HSE run on wurtzite GaN [P63mc], Li on Ga's site next to a vacancy of N, charge 0, spin 1/2, about Cs symmetry, nucleus: Ga with 3 N at 1.90 to 1.91 Å, with the most spin, mean of 2 alike (remark: this charge is never the stable one; the isotropic part lacks core polarization) finished: isotropic ⁶⁹Ga hyperfine coupling a = 197 MHz, axial ⁶⁹Ga hyperfine coupling b (A∥ = a + 2b) = 37.4 MHz